RhPt2 in P-3m1 by CHGNet 0.3.0 (machine-learned potential) -> volume 15.2 Å³/atom
Re2SSe3 in P-3m1 by PBE+D3(BJ) -> density 9.665 g/cm³, mean distance to the nearest neighbour 2.485 Å, lattice constant a 3.171 Å, lattice constant c 25.30 Å, mean distance from the Re site to its 6 nearest neighbours 2.504 Å
SrCdF4 in P4/mmm by PET-MAD-S 1.6 (machine-learned potential) -> shear modulus (Hill average) 25.78 GPa, Young's modulus (Hill average) 70.61 GPa, elastic constant C11 135.6 GPa, elastic constant C12 74.87 GPa, elastic constant C13 59.16 GPa, elastic constant C33 153.3 GPa
Hg6STe5 in P-4m2 by Stillinger-Weber (force field) (remark: without LO-TO splitting) -> highest zone-center phonon 320 cm-1
Li<sub>2</sub>TiF<sub>6</sub> (lithium hexafluorotitanate) in P4<sub>2</sub>/mnm by PBE -> static dielectric constant 10.9
LaBr2, sheet, +2% biaxial strain in its plane by PBEsol -> density of states within about 0.2 eV of the Fermi level 1.539 states/eV per atom
MgSiN<sub>2</sub> (magnesium silicon nitride) in P3m1 by PBEsol -> electron effective mass 0.28 m_e
MgVPI in P4/mmm by PBEsol -> magnetic moment 0.00 μB/atom
Li<sub>2</sub>TaO<sub>2</sub> in P-3m1, under +1.5% shear between [010] and [100] by vdW-DF-cx -> density of states within about 0.2 eV of the Fermi level 0.171 states/eV per atom, energy relative to the unstrained cell 0.229 meV/atom, shear stress 0.531 GPa
Ti<sub>3</sub>CN<sub>2</sub> in P-3m1 by PET-OMAD-S (machine-learned potential) -> lowest optical phonon at the zone centre (negative if imaginary) 189.4 cm⁻¹
ordered Sn<sub>0.5</sub>Ge<sub>0.5</sub>O in Cmc2<sub>1</sub> by rev-vdW-DF2 -> lattice constant a 4.700 Å, lattice constant b 4.902 Å, lattice constant c 11.46 Å, density 5.620 g/cm³, mean distance to the nearest neighbour 1.985 Å
CdI2-type MgI2 in P-3m1, -1.6% biaxial strain in the (0001) plane by HSE03 -> calculated smallest direct gap 4.609 eV